First-principles data

We ran r²SCAN+D3(BJ) on HfZrS2Se2 (P2/m) and found that its unit cell dimension a is 6.061 Å, its b-axis length is 3.703 Å, its c-axis length is 6.419 Å, its ρ is 5.669 g/cm^3, its average nearest-neighbor distance ⟨dNN⟩ is 2.591 Å and its mean bond length at the Zr site for 6-fold coordination is 2.642 Å.

When ZnMg3O4 (No. 25) (under an applied pressure of 8 GPa) is calculated with r2SCAN, the unit cell dimension a is 3.427 Å, the b-axis length is 4.153 Å, the c-axis length is 5.910 Å, the ρ is 3.994 g/cm^3, the average nearest-neighbor distance ⟨dNN⟩ is 1.969 Å and the minimum first-shell distance around Mg is 1.959 Å.

When IF3 (No. 36) (under an applied pressure of 4 GPa) is calculated with rVV10, the unit cell dimension a is 5.131 Å, the b-axis length is 7.095 Å, the c-axis length is 6.663 Å, the ρ is 5.035 g/cm^3, the average nearest-neighbor distance ⟨dNN⟩ is 2.010 Å and the minimum first-shell distance around F is 1.939 Å.

We ran r2SCAN on InAl3P2As2 (P-4m2) and found that its unit cell dimension a is 4.011 Å, its c-axis length is 11.37 Å, its ρ is 3.701 g/cm^3, its average nearest-neighbor distance ⟨dNN⟩ is 2.436 Å, its minimum first-shell distance around Al is 2.400 Å and its distance from Al to its farthest first-shell neighbor is 2.442 Å.